Calculated properties

BePt2S3 [I-4m2], carriers: both; HSE06 with spin-orbit coupling where it matters, averaged at 300 K, over all directions; direction-averaged hole mass from HSE06: 1.01 mₑ
cubic In2BeS4 [No. 227]; HSE06 with spin-orbit coupling where it matters, averaged at 300 K, over all directions; direction-averaged hole mass from HSE06: 1.54 mₑ
hexagonal In2BaP2 [No. 194], carriers: holes; HSE06 with spin-orbit coupling where it matters, averaged at 300 K, over all directions; direction-averaged hole mass from HSE06: 0.17 mₑ
tetragonal Fe4PbSr4Ba2O10Br6 [No. 115], carriers: holes; HSE06 with spin-orbit coupling where it matters, averaged at 300 K, over all directions (remark: without spin-orbit coupling); direction-averaged hole mass from HSE06: 0.39 mₑ
orthorhombic thallium fluoride [No. 57]; HSE06 with spin-orbit coupling where it matters, averaged at 300 K, over all directions; direction-averaged hole mass from HSE06: 1.98 mₑ
rhombohedral BeSi4C4 [No. 160]; HSE06 with spin-orbit coupling where it matters, averaged at 300 K, over all directions; direction-averaged hole mass from HSE06: 0.63 mₑ
monoclinic SiSeS [No. 14]; HSE06 with spin-orbit coupling where it matters, averaged at 300 K, over all directions; direction-averaged hole mass from HSE06: 2.70 mₑ
tetragonal ZrNb2WO20As4 [No. 75], carriers: holes; HSE06 with spin-orbit coupling where it matters, averaged at 300 K, over all directions; direction-averaged hole mass from HSE06: 0.62 mₑ
monoclinic Sn3PbO8 [No. 3], carriers: both; HSE06 with spin-orbit coupling where it matters, averaged at 300 K, over all directions; direction-averaged hole mass from HSE06: 3.88 mₑ
orthorhombic CdMg2As2 [No. 43], carriers: both; HSE06 with spin-orbit coupling where it matters, averaged at 300 K, over all directions; direction-averaged hole mass from HSE06: 0.54 mₑ
hexagonal Nb3PaO10 [No. 183]; HSE06 with spin-orbit coupling where it matters, averaged at 300 K, over all directions; direction-averaged hole mass from HSE06: 1.99 mₑ
pyrochlore lanthanum stannate, carriers: holes; HSE06 with spin-orbit coupling where it matters, averaged at 300 K; direction-averaged hole mass from HSE06: 2.12 mₑ
rhombohedral Ga2MgN2 [No. 166]; HSE06 with spin-orbit coupling where it matters, averaged at 300 K, over all directions; direction-averaged hole mass from HSE06: 0.50 mₑ
tetragonal HgMg2Te3 [No. 119]; HSE06 with spin-orbit coupling where it matters, averaged at 300 K, over all directions; direction-averaged hole mass from HSE06: 0.71 mₑ
orthorhombic Ga2BeO4 [No. 62], carriers: holes; HSE06 with spin-orbit coupling where it matters, averaged at 300 K, over all directions; direction-averaged hole mass from HSE06: 1.56 mₑ
tetragonal Mg3As2 (magnesium arsenide) [No. 137]; HSE06 with spin-orbit coupling where it matters, averaged at 300 K; direction-averaged hole mass from HSE06: 1.14 mₑ